Calculated properties

[GGA-PBEsol] K3Nb2AsSe11 in Cc: cell length a = 14.793 Å, b = 12.964 Å, lattice parameter c = 9.754 Å, lattice angle β = 99.17 °